DFT results

When a (10-10) slab of rhombohedral NbTa2P3 [R32, no. 155] (9.9 Å film) is calculated with HSE (remark: doubtful: it includes the strain energy of another functional's geometry), the surface energy is 2.79 J/m².

When the (11-20) surface of PdAu3Sn6 [P3m1] (9.0 Å film) is calculated with r²SCAN, the surface energy is 0.56 J/m².

We ran r²SCAN on a (110) slab of tetragonal ordered CoGa0.75Al0.25 [P4/mmm, no. 123] (10.0 Å film) and found that its surface energy is 1.82 J/m².

When a (110) slab of orthorhombic W2TaHfSi2 [Fmm2, no. 42] (8.7 Å film) is calculated with OFR2 (remark: doubtful: it includes the strain energy of another functional's geometry), the surface energy is 2.40 J/m².